Task: estimate the HSE result for an O vacancy near the interface of amorphous La2O3 on amorphous SiO2 (0.5 Å into the amorphous La2O3 from interface 1, at a site bonded to 2 La + 1 Si) (remark: one site in one model).
Answer: net spin magnetic moment in charge state +1 1 Bohr magnetons, minimum cross-vacancy Si-La distance, q = +1 3.54 angstrom and Hirshfeld spin moment of the Si atom carrying the most spin, charge state +1 0.38 Bohr magnetons